crystal	symmetry	system	theory	result
orthorhombic Ge2Sn3Si2C	Amm2, no. 38	-	HSE	mean atomic volume 23.1 Å^3/atom
monoclinic Zn2Cd2OTe3	C2, no. 5	-	GGA-PBEsol	K_0 57 GPa
hexagonal Ca3Mg intermetallic	P63/mmc, no. 194	-	MEAM (force field)	ΔH_mix from the P63/mmc end members Mg and Ca 36.50 meV atom⁻¹
tetragonal BaTeSe2	P4mm, no. 99	(001)-plane biaxial strain: -1%	r²SCAN	strain energy 2.867 meV atom⁻¹; mean in-plane stress (negative in compression) -1.472 GPa
monoclinic Hg4SeTe3	Pm, no. 6	-	GGA-PBEsol	K_0 43 GPa
hexagonal LuCuGe (lutetium copper germanide)	P63mc, no. 186	-	GGA-PBEsol	second-order elastic constant C33 148.1 GPa; second-order elastic constant C44 85.02 GPa; Poisson's ratio (Voigt–Reuss–Hill average) 0.229; polycrystalline longitudinal sound velocity 4.491 km/s; v_t (polycrystal) 2.662 km/s; elastic Debye temperature θ_D 340.0 K
tetragonal AgIn2AsS2	I-4m2, no. 119	at p = 4 GPa	SevenNet-0 (machine-learned potential)	frequency of the lowest Γ-point optical mode (negative values denote imaginary frequencies) 31.39 1/cm
SrMg2As2	P-3m1	+3% uniaxial strain along [0001]	GGA-PBEsol	computed band gap 1.26 eV
monoclinic Nb3VO10 (niobium vanadium oxide)	Pm, no. 6	-	rVV10	mean atomic volume 12.7 Å^3/atom
rhombohedral HfSn2Te6 (hafnium tin telluride)	R-3, no. 148	at p = 2 GPa	r2SCAN+D3(BJ)	frequency of the lowest Γ-point optical mode (negative values denote imaginary frequencies) 42.47 1/cm
tetragonal MgAu2O4 (magnesium gold oxide)	I41/a, no. 88	-	r²SCAN	electron effective mass m* 3.84 m_0
Sc2HfAlC	P4/mmm	-	MACE-MPA-0 (machine-learned potential)	K_0 114 GPa